First-principles data

NiMn2O8 (P-3) | r2SCAN+U+rVV10 | r.m.s. amplitude of thermal vibration of Ni along the c-axis at T = 298 K 0.114 Å | r.m.s. amplitude of thermal vibration of Ni transverse to the c-axis at T = 298 K 0.090 Å | r.m.s. amplitude of thermal vibration of Mn along the c-axis at T = 298 K 0.105 Å | r.m.s. amplitude of thermal vibration of Mn transverse to the c-axis at T = 298 K 0.094 Å | r.m.s. amplitude of thermal vibration of O along the c-axis at T = 298 K 0.137 Å | r.m.s. amplitude of thermal vibration of O transverse to the c-axis at T = 298 K 0.123 Å
Nb2Co2InSb (I-42d, no. 122) | r²SCAN | r.m.s. amplitude of thermal vibration of Nb along the c-axis at T = 298 K 0.061 Å | r.m.s. amplitude of thermal vibration of Nb transverse to the c-axis at T = 298 K 0.061 Å | r.m.s. amplitude of thermal vibration of Co along the c-axis at T = 298 K 0.063 Å | r.m.s. amplitude of thermal vibration of Co transverse to the c-axis at T = 298 K 0.062 Å | r.m.s. amplitude of thermal vibration of In along the c-axis at T = 298 K 0.065 Å | r.m.s. amplitude of thermal vibration of In transverse to the c-axis at T = 298 K 0.066 Å
RbKS (Pnma) | r2SCAN+rVV10 | rms displacement u_rms of Rb along [100] at T = 298 K 0.159 Å | RMS atomic displacement (Rb, b axis, 298 K) 0.168 Å | r.m.s. amplitude of thermal vibration of Rb along the c-axis at T = 298 K 0.171 Å | rms displacement u_rms of K along [100] at T = 298 K 0.168 Å | RMS atomic displacement (K, b axis, 298 K) 0.145 Å | r.m.s. amplitude of thermal vibration of K along the c-axis at T = 298 K 0.143 Å
molybdenum diphosphide (MoP2) (Cmc2_1, no. 36) | r²SCAN | rms displacement u_rms of Mo along [100] at T = 298 K 0.046 Å | RMS atomic displacement (Mo, b axis, 298 K) 0.047 Å | r.m.s. amplitude of thermal vibration of Mo along the c-axis at T = 298 K 0.048 Å | rms displacement u_rms of P along [100] at T = 298 K 0.065 Å | RMS atomic displacement (P, b axis, 298 K) 0.057 Å | r.m.s. amplitude of thermal vibration of P along the c-axis at T = 298 K 0.058 Å
La2OSeF2 (R-3m) | r²SCAN | r.m.s. amplitude of thermal vibration of F along the c-axis at T = 298 K 0.120 Å | r.m.s. amplitude of thermal vibration of F transverse to the c-axis at T = 298 K 0.095 Å
Ca(SCN)2·4H2O (P3_221, no. 154) | r2SCAN+rVV10 | r.m.s. amplitude of thermal vibration of N along the c-axis at T = 298 K 0.165 Å | r.m.s. amplitude of thermal vibration of N transverse to the c-axis at T = 298 K 0.190 Å | r.m.s. amplitude of thermal vibration of H along the c-axis at T = 298 K 0.229 Å | r.m.s. amplitude of thermal vibration of H transverse to the c-axis at T = 298 K 0.208 Å | r.m.s. amplitude of thermal vibration of S along the c-axis at T = 298 K 0.165 Å | r.m.s. amplitude of thermal vibration of S transverse to the c-axis at T = 298 K 0.154 Å
Ag2(NH3)4SO4 (P-42_1c, no. 114) | r2SCAN+rVV10 | r.m.s. amplitude of thermal vibration of H along the c-axis at T = 298 K 0.201 Å | r.m.s. amplitude of thermal vibration of H transverse to the c-axis at T = 298 K 0.212 Å | r.m.s. amplitude of thermal vibration of S along the c-axis at T = 298 K 0.110 Å | r.m.s. amplitude of thermal vibration of S transverse to the c-axis at T = 298 K 0.139 Å
GdRu2B2 (Fddd) | r²SCAN | rms displacement u_rms of B along [100] at T = 298 K 0.095 Å | RMS atomic displacement (B, b axis, 298 K) 0.078 Å | r.m.s. amplitude of thermal vibration of B along the c-axis at T = 298 K 0.086 Å